Simulation summary

## cubic Al3Sc (scandium trialuminide) (space group No. 221), random distribution of Si on the Al sublattice, concentration 16% on the aluminum sublattice, 12.0 per 100 sites overall
DFT-PBEsol results
typical distance from Si to the nearest Si: 2.97 Å
typical distance from Si to the nearest Sc: 2.78 Å
typical distance from Si to the nearest Al: 2.82 Å
typical distance from Sc to the nearest Sc: 3.95 Å
typical distance from Sc to the nearest Al: 2.83 Å
typical distance from Al to the nearest Al: 2.84 Å